Calculated properties

Q: What does DFT-LDA give for the polar Pca2₁ phase of ZrO$_{2}$ with 6.25 cat.% Ce (ε = +2% (biaxial), (001) film, Zr$_{30}$Ce$_{2}$O$_{64}$ SQS supercell, uniform P reversal along the tetragonal-mediated path) (remark: not checked against measurements; the tetragonal structure is no minimum here, so the path may pass by others)?
A: The energy difference between the reversed and initial states at fixed dopant positions is 2.5 meV per formula unit and the spontaneous polarization P$_{s}$ (half the switched charge along c) is 47.5 μC cm⁻².

Task: estimate the r2SCAN meta-GGA result for polar orthorhombic (Pca21) HfO2 with Sc on 12.5% of the cation sites and compensating vacancies on 3.12% of the O sites ((001) film at 0% biaxial strain, one quasi-random Hf28Sc4O62 cell, uniform polarization reversal with the polar and spacer layers swapping roles) (remark: not checked against measurements).
Answer: energy difference between the reversed and initial states at fixed dopant positions 28.4 meV per formula unit and spontaneous polarization P$_{s}$ (half the switched charge along c) 43.6 μC cm⁻²